Simulation summary

a Si vacancy near the interface of SiO2 on 4H-SiC(1-100), 2.8 Å into the 4H-SiC from interface 1, at a site bonded to 4 C | DFT-HSE06 (remark: one site in one model; the defect moves or rebonds away from this site; this method missed its lab check) | vertical charge transition level (charge +2 to +1) above the valence-band maximum of 4H-SiC 1.55 eV | relaxation energy after the vertical transition from charge +2 to +1 0.40 eV | vertical charge transition level (charge +1 to +2) above the valence-band maximum of 4H-SiC 0.74 eV | relaxation energy after the vertical transition from charge +1 to +2 0.41 eV | configuration coordinate displacement ΔQ for the +2/+1 transition 0.9 amu^½ Å